{"formula": "ZrTiB4", "sg": "P6/mmm", "xc": "PBEsol+DMFT", "calculated band gap [eV]": 0.00}
{"formula": "Sr3Ti2SnO9", "sg": "P-3m1", "case": "-2.4% axial strain in the [11-20] direction", "xc": "r2SCAN+rVV10", "calculated smallest direct gap [eV]": 3.140}
{"formula": "CdHgZn4S4Se2", "sg": "Cm", "xc": "DFT-LDA", "electron effective mass [electron masses]": 0.08}
{"formula": "ZnHfN2", "sg": "P3m1", "xc": "RPA@r2SCAN", "formation energy [eV per atom]": -1.10}
{"formula": "BaSrCdB2O6", "sg": "Cm", "xc": "r2SCAN+D3(BJ)", "formation energy [eV per atom]": -2.73}
{"formula": "Ag9Li", "sg": "P4/mmm", "xc": "DFT (r2SCAN)", "remark": "without LO-TO splitting", "highest zone-center phonon [cm⁻¹]": 334}
{"formula": "In3GaAl2N6", "sg": "P3m1", "case": "(0001) in-plane biaxial strain of +2.4%, no out-of-plane cell relaxation", "xc": "hybrid DFT (HSE06)", "calculated smallest direct gap [eV]": 1.569, "energy relative to the unstrained cell [meV/atom]": 17.37, "mean in-plane stress, positive in tension [GPa]": 8.463}
{"formula": "orthorhombic beryllium silicon nitride", "sg": "Pna21", "case": "biaxial ε∥ = -1.6%, (001) plane", "xc": "DFT (r2SCAN)", "static dielectric constant": 8.2}
{"formula": "MgHgTe2", "sg": "I-42d", "case": "at 1 GPa", "xc": "DFT (r2SCAN)", "lowest optical phonon at the zone centre (negative if imaginary) [cm⁻¹]": 23.23, "mean electronic relative permittivity": 7.612, "long-wavelength refractive index (mean over directions)": 2.759}
{"formula": "ordered Ti0.5Hf0.5C", "sg": "R-3m", "xc": "DFT-LDA", "density of states within about 0.2 eV of the Fermi level [states/eV per atom]": 0.149, "Drude plasma energy (mean over directions) [eV]": 3.517, "Drude plasma energy (in the basal plane) [eV]": 3.450, "Drude plasma energy (along c) [eV]": 3.647, "resistivity times mean free path, ρλ (mean over directions) [10⁻¹⁶ Ω m²]": 25.98, "resistivity times mean free path, ρλ (in the basal plane) [10⁻¹⁶ Ω m²]": 27.68}
{"formula": "WSnS2Te2", "sg": "C2", "xc": "PET-OMat-S (machine-learned potential)", "bulk modulus [GPa]": 6}
{"formula": "CaPd2Zn2", "sg": "I4/mmm", "xc": "PET-MAD-S 1.6 (machine-learned potential)", "formation energy [eV per atom]": -0.58}